Calculated properties

LaIr6Si4 (P-6m2, hexagonal) by r2SCAN => bulk resistivity times mean free path along the axis where the product is largest 34.4 ×10⁻¹⁶ Ω m²
Ti3Pd3Au2 (P4/mmm, tetragonal) by r2SCAN => DOS at the Fermi level 0.71 per eV per atom
ScNi2B2C (I4/mmm, tetragonal) by r2SCAN => mean Sc Bader volume 9.9 Å^3, mean Ni Bader volume 11.5 Å^3, mean B Bader volume 6.3 Å^3, mean C Bader volume 14.4 Å^3
YScGeO5 (C2/c, monoclinic) by r2SCAN => Ge–O nearest-neighbor distance 1.75 angstrom, Sc–O nearest-neighbor distance 1.99 angstrom, Y–O nearest-neighbor distance 2.11 angstrom
pyrochlore Bi2Sn2O7 (Fd-3m) by r2SCAN => occupation n_6s per Bi atom 1.9, band center ε_6s − E_VBM of occupied Bi states -8.13 eV, occupation n_6p per Bi atom 1.3, band center ε_6p − E_VBM of occupied Bi states -3.59 eV, occupation n_5s per Sn atom 0.6, band center ε_5s − E_VBM of occupied Sn states -6.35 eV
KRaSiO3(OH) (P2_1, monoclinic) by r2SCAN => theoretical bandgap energy 4.38 eV
Sc2Ni4ZnGe3 (P-4m2, tetragonal) by r2SCAN => bulk modulus K 139 GPa
Ti4CuZnC2 (P-6m2) by r2SCAN => real part of the relative permittivity at 633 nm 3.0, imaginary part of the dielectric function at 633 nm 11